{"compound": "UGdRa2O6", "space_group": "Fm-3m", "method": "r²SCAN+U", "electron effective mass for density of states calculations [m_e]": 14, "300 K effective density of conduction-band states NC [cm^-3]": 1.3e+21, "energy difference from the first conduction band to the next with the same spin [eV]": 0.00, "effective hole mass for density of states calculations [m_e]": 31, "effective density of states in the valence band at 300 K [cm^-3]": 4.3e+21, "energy offset ΔE to the next same-spin valence band [eV]": 1.24}
{"compound": "triplite (Mn2PO4F)", "method": "r²SCAN+U", "electron effective mass for density of states calculations [m_e]": 0.34, "300 K effective density of conduction-band states NC [cm^-3]": 5.1e+18, "energy difference from the first conduction band to the next with the same spin [eV]": 1.17, "energy separation to the opposite-spin conduction band minimum [eV]": 0.04, "hole effective mass [m_e]": 4.1, "effective hole mass for density of states calculations [m_e]": 6.4}
{"compound": "V2FeO6", "space_group": "C2/m", "method": "r²SCAN+U", "electron effective mass for density of states calculations [m_e]": 13, "300 K effective density of conduction-band states NC [cm^-3]": 1.2e+21, "energy difference from the first conduction band to the next with the same spin [eV]": 0.00, "hole effective mass [m_e]": 28, "effective hole mass for density of states calculations [m_e]": 20, "effective density of states in the valence band at 300 K [cm^-3]": 2.2e+21}
{"compound": "SnOsTaLi", "space_group": "F-43m", "method": "DFT-r2SCAN", "electron effective mass for density of states calculations [m_e]": 0.90, "300 K effective density of conduction-band states NC [cm^-3]": 2.1e+19, "energy offset of the second conduction band from the first [eV]": 1.20, "hole effective mass [m_e]": 0.53, "effective hole mass for density of states calculations [m_e]": 2.1, "effective density of states in the valence band at 300 K [cm^-3]": 7.8e+19}
{"compound": "NpPa3Cs4S12", "space_group": "Im-3m", "method": "r²SCAN+rVV10", "electron effective mass for density of states calculations [m_e]": 4.0, "300 K effective density of conduction-band states NC [cm^-3]": 2e+20, "energy difference from the first conduction band to the next with the same spin [eV]": 0.00, "hole effective mass [m_e]": 1.1, "effective hole mass for density of states calculations [m_e]": 2.8, "effective density of states in the valence band at 300 K [cm^-3]": 1.2e+20}
{"compound": "V4YGd3O16", "space_group": "C222", "method": "DFT-r2SCAN", "electron effective mass for density of states calculations [m_e]": 0.92, "300 K effective density of conduction-band states NC [cm^-3]": 2.2e+19, "energy difference from the first conduction band to the next with the same spin [eV]": 0.35, "energy separation to the opposite-spin conduction band minimum [eV]": 0.03, "hole effective mass [m_e]": 5.0, "effective hole mass for density of states calculations [m_e]": 6.6}
{"compound": "PbFr2F4", "space_group": "I4/mmm", "method": "DFT-r2SCAN", "electron effective mass for density of states calculations [m_e]": 1.1, "300 K effective density of conduction-band states NC [cm^-3]": 2.8e+19, "energy offset of the second conduction band from the first [eV]": 0.22, "hole effective mass [m_e]": 0.64, "effective hole mass for density of states calculations [m_e]": 1.7, "effective density of states in the valence band at 300 K [cm^-3]": 5.8e+19}
{"compound": "C7H9Br4NTi", "space_group": "Aea2", "method": "r²SCAN+rVV10", "electron effective mass for density of states calculations [m_e]": 16, "300 K effective density of conduction-band states NC [cm^-3]": 1.6e+21, "energy offset of the second conduction band from the first [eV]": 0.00, "hole effective mass [m_e]": 12, "effective hole mass for density of states calculations [m_e]": 9.8, "effective density of states in the valence band at 300 K [cm^-3]": 7.7e+20}
{"compound": "NaNpSn2Cl8", "space_group": "P-1", "method": "r²SCAN+rVV10", "electron effective mass for density of states calculations [m_e]": 11, "300 K effective density of conduction-band states NC [cm^-3]": 9e+20, "energy difference from the first conduction band to the next with the same spin [eV]": 0.08, "energy separation to the opposite-spin conduction band minimum [eV]": 0.42, "hole effective mass [m_e]": 16, "effective hole mass for density of states calculations [m_e]": 6.8}
{"compound": "RbHTe", "space_group": "Amm2", "method": "r²SCAN+rVV10", "electron effective mass for density of states calculations [m_e]": 3.8, "300 K effective density of conduction-band states NC [cm^-3]": 1.9e+20, "energy offset of the second conduction band from the first [eV]": 2.23, "hole effective mass [m_e]": 1.3, "effective hole mass for density of states calculations [m_e]": 2.0, "effective density of states in the valence band at 300 K [cm^-3]": 6.9e+19}
{"compound": "La2SiAt2", "space_group": "P-3m1", "method": "r²SCAN+rVV10", "electron effective mass for density of states calculations [m_e]": 1.2, "300 K effective density of conduction-band states NC [cm^-3]": 3.5e+19, "energy offset of the second conduction band from the first [eV]": 1.73, "hole effective mass [m_e]": 1.1, "effective hole mass for density of states calculations [m_e]": 4.9, "effective density of states in the valence band at 300 K [cm^-3]": 2.7e+20}
{"compound": "Ca3Si4", "space_group": "P63/m", "method": "DFT-r2SCAN", "electron effective mass for density of states calculations [m_e]": 5.0, "300 K effective density of conduction-band states NC [cm^-3]": 2.8e+20, "energy offset of the second conduction band from the first [eV]": 0.00, "hole effective mass [m_e]": 1.1, "effective hole mass for density of states calculations [m_e]": 2.8, "effective density of states in the valence band at 300 K [cm^-3]": 1.2e+20}
{"compound": "Cu2ZnSnS4", "space_group": "I-4", "method": "DFT-r2SCAN", "electron effective mass for density of states calculations [m_e]": 0.13, "300 K effective density of conduction-band states NC [cm^-3]": 1.1e+18, "energy offset of the second conduction band from the first [eV]": 1.58, "hole effective mass [m_e]": 0.85, "effective hole mass for density of states calculations [m_e]": 1.1, "effective density of states in the valence band at 300 K [cm^-3]": 3e+19}
{"compound": "antifluorite K2PtCl6", "space_group": "Fm-3m", "method": "r²SCAN+rVV10", "electron effective mass for density of states calculations [m_e]": 1.3, "300 K effective density of conduction-band states NC [cm^-3]": 3.8e+19, "energy offset of the second conduction band from the first [eV]": 0.95, "hole effective mass [m_e]": 2.5, "effective hole mass for density of states calculations [m_e]": 12, "effective density of states in the valence band at 300 K [cm^-3]": 1.1e+21}
{"compound": "K2Ca2C3O9", "space_group": "R3", "method": "DFT-r2SCAN", "electron effective mass for density of states calculations [m_e]": 0.71, "300 K effective density of conduction-band states NC [cm^-3]": 1.5e+19, "energy offset of the second conduction band from the first [eV]": 0.37, "hole effective mass [m_e]": 20, "effective hole mass for density of states calculations [m_e]": 9.4, "effective density of states in the valence band at 300 K [cm^-3]": 7.3e+20}
{"compound": "Ag6SeS2", "space_group": "C2/m", "method": "DFT-r2SCAN", "electron effective mass for density of states calculations [m_e]": 0.28, "300 K effective density of conduction-band states NC [cm^-3]": 3.7e+18, "energy offset of the second conduction band from the first [eV]": 2.24, "hole effective mass [m_e]": 0.58, "effective hole mass for density of states calculations [m_e]": 1.6, "effective density of states in the valence band at 300 K [cm^-3]": 4.9e+19}
{"compound": "C8H9NOS", "space_group": "P-1", "method": "r²SCAN+rVV10", "electron effective mass for density of states calculations [m_e]": 11, "300 K effective density of conduction-band states NC [cm^-3]": 9.6e+20, "energy offset of the second conduction band from the first [eV]": 0.07, "hole effective mass [m_e]": 4.1, "effective hole mass for density of states calculations [m_e]": 6.3, "effective density of states in the valence band at 300 K [cm^-3]": 3.9e+20}
{"compound": "RbFeC2O6", "space_group": "R-3", "method": "r²SCAN+U", "electron effective mass for density of states calculations [m_e]": 14, "300 K effective density of conduction-band states NC [cm^-3]": 1.3e+21, "energy difference from the first conduction band to the next with the same spin [eV]": 0.04, "hole effective mass [m_e]": 5.1, "effective hole mass for density of states calculations [m_e]": 7.5, "effective density of states in the valence band at 300 K [cm^-3]": 5.2e+20}
{"compound": "InAgBaTe3", "space_group": "P21/m", "method": "r²SCAN+rVV10", "electron effective mass for density of states calculations [m_e]": 0.21, "300 K effective density of conduction-band states NC [cm^-3]": 2.3e+18, "energy offset of the second conduction band from the first [eV]": 0.54, "hole effective mass [m_e]": 0.62, "effective hole mass for density of states calculations [m_e]": 1.2, "effective density of states in the valence band at 300 K [cm^-3]": 3.2e+19}
{"compound": "IrLi2F6", "space_group": "P42/mnm", "method": "DFT-r2SCAN", "electron effective mass for density of states calculations [m_e]": 17, "300 K effective density of conduction-band states NC [cm^-3]": 1.8e+21, "energy difference from the first conduction band to the next with the same spin [eV]": 0.00, "energy separation to the opposite-spin conduction band minimum [eV]": 2.67, "hole effective mass [m_e]": 8.3, "effective hole mass for density of states calculations [m_e]": 7.9}
{"compound": "TlKBr2", "space_group": "P4/mmm", "method": "r²SCAN+rVV10", "electron effective mass for density of states calculations [m_e]": 0.66, "300 K effective density of conduction-band states NC [cm^-3]": 1.3e+19, "energy offset of the second conduction band from the first [eV]": 0.50, "hole effective mass [m_e]": 0.41, "effective hole mass for density of states calculations [m_e]": 0.62, "effective density of states in the valence band at 300 K [cm^-3]": 1.2e+19}
{"compound": "PuGeF6", "space_group": "Fm-3m", "method": "DFT-r2SCAN", "electron effective mass for density of states calculations [m_e]": 18, "300 K effective density of conduction-band states NC [cm^-3]": 2e+21, "energy difference from the first conduction band to the next with the same spin [eV]": 0.46, "hole effective mass [m_e]": 1.8, "effective hole mass for density of states calculations [m_e]": 1.7, "effective density of states in the valence band at 300 K [cm^-3]": 5.3e+19}
{"compound": "Bi2TeO6", "space_group": "P21/c", "method": "DFT-r2SCAN", "electron effective mass for density of states calculations [m_e]": 3.5, "300 K effective density of conduction-band states NC [cm^-3]": 1.7e+20, "energy offset of the second conduction band from the first [eV]": 0.00, "hole effective mass [m_e]": 8.3, "effective hole mass for density of states calculations [m_e]": 12, "effective density of states in the valence band at 300 K [cm^-3]": 1e+21}
{"compound": "PaCoBaO5", "space_group": "C2/c", "method": "r²SCAN+U", "electron effective mass for density of states calculations [m_e]": 20, "300 K effective density of conduction-band states NC [cm^-3]": 2.3e+21, "energy difference from the first conduction band to the next with the same spin [eV]": 0.46, "hole effective mass [m_e]": 5.3, "effective hole mass for density of states calculations [m_e]": 10, "effective density of states in the valence band at 300 K [cm^-3]": 8.5e+20}